Mg2Cd2ZnS5 (Imm2), (100) surface, 8.0 Å film; DFT (PBEsol); ionization energy: 6.15 eV
InGa2Al2N5 (I4mm), (110) surface, 6.4 Å film; r2SCAN meta-GGA; ionization energy: 4.47 eV
Cd2HgO3 (Imm2), (010) surface, 10.8 Å film; DFT-LDA; ionization energy: 5.96 eV
Ga2SiS (I-42d), (110) surface, 7.8 Å film; r2SCAN meta-GGA; ionization energy: 5.35 eV